DFT results

formula; case; functional; remark; quadrupole coupling C_Q of ¹⁷O [MHz]
a-InGaZnO4 cooled at a rate of 3 × 10¹² K/s; "O atom (bonded to 2 Ga and 1 Zn; 3.49 Å from the defect) at an O vacancy holding two H (charge +2; as one H on metal and a hydroxyl; the missing O was bonded to 2 In and 1 Ga; nearest metals Ga at 1.9 Å, In at 2.0 Å, In at 2.3 Å, Ga at 3.3 Å and Zn at 3.6 Å)"; LAK on r2SCAN geometries; "such values missed their lab check; a learned potential made the glass"; 5.17